First-principles data

Formula	Symmetry	Case	Method	Remark	Result
clean aluminum (111) surface	-	ordered monolayer of the thiol C12H23F3S (R-SH → RS* + ½ H2, R = 12,12,12-trifluorododecyl), 4.15 × 10¹⁴ molecules/cm², 2 per cell	BEEF-vdW on rev-vdW-DF2 geometries	not checked against measurements	work function of the bare surface 4.27 eV
amorphous Ga-Zn oxide (Ga:Zn = 5:1)	-	O atom (bonded to 3 Ga; 3.09 Å from the defect) at interstitial H (charge -1; as a hydroxyl; nearest metals Ga at 2.4 Å, Ga at 2.5 Å, Ga at 2.8 Å, Ga at 3.0 Å and Ga at 3.2 Å)	r2SCAN	such values missed their lab check; a learned potential made the glass; metals trap two of the electrons; includes a lasting rearrangement of the glass	¹⁷O quadrupole coupling C_Q (eQV_zz/h) 6.49 MHz; EFG tensor asymmetry 0.37
the aqueous conversion of [Mo(HPO4)(H2O)5]⁺ (octahedral, quartet, ligand bound by 1 phosphoryl O, protonated at phosphoryl O) to [Mo(HPO4)(H2O)4]⁺ (octahedral, quartet, ligand bound by 2 phosphoryl O, protonated at phosphoryl O)	-	balanced by liquid water; ligand, in any protonation state: phosphate	PBE0-D3(BJ)/SMD//B3LYP-D4 with no outer waters	not checked against measurements	standard Gibbs energy difference (products − reactants) at 25 °C 17.1 kJ/mol
β-gallium(III) oxide	-	complex of a N atom occupying an O lattice site and a Li atom occupying a Ga lattice site (N_O–Li_Ga), +3 charge state, on 4-fold gallium and 3-fold oxygen sites, in C1 symmetry	HSE06 at r2SCAN's lattice	-	average N–O bond length over 2 bonds to the defect N 1.235 angstrom; shortest Li–O bond length at the defect 1.715 angstrom
amorphous indium gallium zinc oxide with an atomic ratio of In:Ga:Zn = 1:1:4	-	O atom (bonded to 1 In, 2 Ga and 1 Zn; 2.58 Å from the defect) at interstitial H (charge +1; as a hydroxyl; nearest metals Zn at 2.4 Å, Ga at 2.4 Å, Zn at 2.6 Å, In at 2.7 Å and Ga at 2.8 Å)	r2SCAN	not checked against measurements; a learned potential made the glass; includes a lasting rearrangement of the glass; without the cell's charged background, about 0.2 eV higher per unit of positive charge; with the core hole its sign may differ	ΔEB(O 1s, initial state) with respect to the pristine-film O average 0.61 eV; O 1s BE shift (initial state only, same atom, defective minus pristine) 0.01 eV
molybdenum phosphide	#187	Ag atom occupying a Mo lattice site (Ag_Mo)	r2SCAN	not checked against measurements	dissolution energy of Ag with elemental bulk Ag and Mo as reference states 3.33 eV
silanol-terminated SiO₂ (α-cristobalite, (101) face) with 4.9 single ≡Si–OH sites per nm²	-	B atom (in C4H10BO2; bonded to 2 O, and to O of the surface) of the adsorbed product of the step O-H* + B(OEt)3 → O-B(OEt)2* + EtOH, adsorbate coverage of 0.61 per nm²	r2SCAN ΔSCF on r2SCAN+rVV10 geometries	not checked against measurements; the product may have lower forms	core-level B 1s binding-energy shift (relative to B bonded to 3 O in gaseous B(OEt)3) 0.67 eV; initial-state part of the B 1s shift (relative to B bonded to 3 O in gaseous B(OEt)3) 1.26 eV; final-state (screening) part of the B 1s shift (relative to B bonded to 3 O in gaseous B(OEt)3) -0.59 eV
zincblende boron nitride	-	Cl atom occupying a N lattice site (Cl_N), charge-neutral	HSE06 (partly with r2SCAN force constants) + T-matrix and Boltzmann transport	the same calculation in r2SCAN missed its lab check; from a small supercell, whose images affect the defect strongly	defect concentration giving ΔκL/κL,0 = −10% at room temperature 3.8e+18 cm^-3; defect concentration giving ΔκL/κL,0 = −50% at room temperature 6.5e+19 cm^-3
gas-phase formation of GeH₃N(CH₃)₂ and H₂ from GeH₄ and HN(CH₃)₂ by protonolysis	-	-	PW6B95-D3(BJ)//ωB97X-D3(BJ)	-	enthalpy change from reactants to products at 298 K 12.7 kJ/mol
a free-standing (011) film of 8 cation layers cut from polar orthorhombic (Pca21) HfO2	-	polar axis c, with 1 HCl taken up on each face per 37 Å² cell	one-shot HSE06 on r2SCAN+rVV10 orbitals and geometries	not checked against measurements; includes the effect of the field from its faces' net charge; the bare film is only metastable; it may have no barrier to the lower form; only metastable	[E(slab + n HCl) − E(bare slab) − n E(HCl)]/n -2.282 eV
amorphous indium gallium zinc oxide with an atomic ratio of In:Ga:Zn = 1:4:1	-	Ga atom (neighbours O at 1.83, 1.83, 1.86 and 1.92 Å; nearest metal Ga at 2.74 Å; 2.32 Å from the defect) at an O vacancy (charge +2; the missing O was bonded to 2 Ga and 1 Zn; nearest metals Ga at 2.3 Å, Zn at 2.4 Å, Ga at 2.6 Å, Ga at 3.5 Å and Ga at 3.6 Å)	LAK on r2SCAN geometries	such values missed their lab check; a learned potential made the glass	nuclear quadrupole coupling constant C_Q of ⁷¹Ga 31.3 MHz; EFG tensor asymmetry 0.67
amorphous In-Ga-Zn oxide (In:Ga:Zn = 5:1:6)	-	O atom (bonded to 3 In and 1 Ga; 3.06 Å from the defect) at an O vacancy with one H 2.1 Å away (charge -1; as H on metal; the missing O was bonded to 2 In and 2 Zn; the metals nearest to the vacant site are In at 1.4 Å, Zn at 2.2 Å, Zn at 2.6 Å, Zn at 2.7 Å and In at 2.7 Å)	HSE06 on r2SCAN geometries	such values missed their lab check; a learned potential made the glass; the structure isn't a minimum in HSE06; it may ionize in a larger cell; metals trap two of the electrons, and in HSE06 such forms are almost never as stable as charge +1	¹⁷O quadrupole coupling C_Q (eQV_zz/h) 2.11 MHz
amorphous indium gallium zinc oxide with an atomic ratio of In:Ga:Zn = 3:2:1	-	O atom (of a hydroxyl; neighbours Ga at 1.91 Å (which has 4 O), In at 2.34 Å (6 O); H at 0.972 Å; 0.97 Å from the defect) at an O vacancy holding two H (charge +2; as one H on metal and a hydroxyl; the missing O was bonded to 2 In and 1 Ga; nearest metals In at 2.0 Å, In at 2.1 Å, Ga at 2.8 Å, Ga at 3.0 Å and Ga at 3.4 Å)	HSE06 on r2SCAN geometries	such values missed their lab check; a learned potential made the glass; the sign means little, as η is near 1	¹⁷O quadrupole coupling C_Q (eQV_zz/h) 5.88 MHz; EFG tensor asymmetry 0.97
corundum (aluminum oxide)	-	complex of a N atom occupying an O lattice site and a Ge atom occupying an Al lattice site (N_O–Ge_Al), charge +1, spin 1/2, about C1 symmetry, nucleus: Al with 5 O at 1.86 to 1.98 Å and 1 N at 1.92 Å, 1.92 Å from the atom with the most spin	PBEsol on HSE06 geometries	the isotropic part lacks core polarization	a_iso(²⁷Al) -18.8 MHz; ²⁷Al dipolar hyperfine coupling b (A∥ = a_iso + 2b) 1.02 MHz
amorphous In-Ga oxide (In:Ga = 2:1)	-	O atom (bonded to 3 In and 1 Ga; to 3 In and 2 Ga without the defect; 2.93 Å from the defect) at an O vacancy (charge +2; the missing O was bonded to 3 Ga; nearest metals Ga at 2.2 Å, Ga at 2.5 Å, Ga at 2.6 Å, Ga at 2.8 Å and Ga at 3.1 Å)	r2SCAN	such values missed their lab check; a learned potential made the glass; the structure isn't a minimum in HSE06	¹⁷O quadrupole coupling C_Q (eQV_zz/h) 2.30 MHz; EFG tensor asymmetry 0.79
a-In-Ga-O (cation ratio In:Ga = 1:2)	-	O atom (bonded to 1 In and 2 Ga; to 1 In and 3 Ga without the defect; 2.74 Å from the defect) at interstitial H (charge +1; as a hydroxyl; nearest metals Ga at 2.5 Å, In at 2.6 Å, Ga at 2.6 Å, In at 2.7 Å and In at 2.9 Å)	r2SCAN	such values missed their lab check; a learned potential made the glass	¹⁷O quadrupole coupling C_Q (eQV_zz/h) 4.79 MHz; EFG tensor asymmetry 0.48
SiC	P63mc	interstitial Li at the C core of the Frank partial of vacancy type, 4H polytype, Burgers vector 1/4[0001], line along ⟨11-20⟩, fault plane (0001), lowest core structure found, one defect per 12.3 Å of line	HSE06 on r2SCAN geometries	not checked against measurements	equilibrium charge state q at the dislocation core for EF = E_VBM + Eg/2 0.00 e; most stable charge state in the bulk with the Fermi level at mid-gap 1 e; core-site defect level (+1/0) above bulk Ev 1.20 eV; core-site defect level (0/-1) above bulk Ev 2.07 eV
the reaction AlCl3* → AlCl2* + Cl* on Al-terminated θ-CuAl2(001) precovered with 2.2 hfac per nm²	-	1.83 nm² cell, hfac: hexafluoroacetylacetonate	optB88-vdW//rev-vdW-DF2	the same calculation in rev-vdW-DF2 missed its lab check on clean surfaces' barriers; the surface itself rearranges; counts from the reactant's rearranged layer; the search may have missed a lower arrangement of the layer; the clean surface's cell may differ in width	transition-state energy relative to that on the clean surface, both referenced to the gas phase 0.55 eV
amorphous In-Ga-Zn oxide (In:Ga:Zn = 2:1:1)	-	O atom (bonded to 2 In and 1 Zn; 3.65 Å from the defect) at an O vacancy holding one H (charge -1; as H on metal; the missing O was bonded to 3 In and 1 Zn; nearest metals Zn at 1.7 Å, In at 1.9 Å, In at 2.0 Å, In at 2.4 Å and Ga at 3.7 Å)	r2SCAN	not checked against measurements; a learned potential made the glass; it may ionize in a larger cell; metals trap two of the electrons, and in HSE06 such forms are almost never as stable as charge +1; without the cell's charged background, about 0.2 eV higher per unit of positive charge; with the core hole its sign may differ	ΔEB(O 1s, initial state) with respect to the pristine-film O average -0.20 eV; O 1s BE shift (initial state only, same atom, defective minus pristine) 0.14 eV
gas-phase dissociation CoH(iPr-amd)⁺ → Co(iPr-amd) + H⁺	-	iPr-amd: N,N'-diisopropylacetamidinato	ωB97M-V//ωB97X-D3(BJ)	not checked against measurements; a ground state's spin is unsure	D(0 K) 9.23 eV
2H-tungsten diselenide	-	complex of a vacant W site and a P atom occupying a Se lattice site (Va_W–P_Se), 2H polytype, at the measured lattice, charge -1, Cs symmetry, atom: the defect's P, with 1 Se and 2 W as neighbours	r2SCAN	the ground state's spin is unsure	Einstein frequency along the stiffest axis (all other atoms fixed) 372 cm^-1; ν̃_E (intermediate-stiffness axis, all other atoms fixed) 308 cm^-1; Einstein wavenumber along the softest principal axis (all other atoms fixed) 180 cm^-1
alpha-gallium nitride	-	complex of a Be interstitial and a Li atom occupying a Ga lattice site (Beᵢ–Li_Ga), charge +1, spin 1/2, about Cs symmetry, nucleus: Li with 4 N at 1.91 to 1.98 Å, 1 Be at 1.93 Å and 3 Ga at 2.28 to 2.40 Å, part of the defect, 1.93 Å from the atom with the most spin	r2SCAN on HSE06 geometries	-	⁷Li isotropic hyperfine coupling constant 14.3 MHz; anisotropic ⁷Li hyperfine constant b (A∥ = a + 2b) 3.76 MHz; e²qQ/h for ⁷Li -0.12 MHz; net spin within the atom's Voronoi cell 0.027 electrons
gallium arsenide	#216	N_As substitutional defect in the As core of a 60° full dislocation, Burgers vector 1/2⟨110⟩, line along ⟨110⟩, glide plane (111), core structure: glide set, with a 5/7 ring and a single period, one defect per 16.0 Å of line	r2SCAN	this method missed its lab check in Si	segregation energy to the dislocation with EF at VBM + 0.16 eV, sign chosen so that positive means attraction 1.12 eV; segregation energy to the dislocation with EF at VBM + 0.72 eV, sign chosen so that positive means attraction 1.12 eV
gaseous InClI2	-	-	ωB97X-D3(BJ)	-	molecular dipole moment 1.22 D